With r2SCAN+rVV10, we obtain for melt-quenched amorphous Se-Ge-In (25 at.% Ge and 20 at.% In, balance Se) (remark: a learned potential made the glass) a mass per unit volume of 5.159 g/cm^3, an E of 31.5 GPa, an average atomic coordination of 3.30, an average nearest-neighbor bond length of 2.601 Å and a formation energy E_f of -0.346 eV/atom.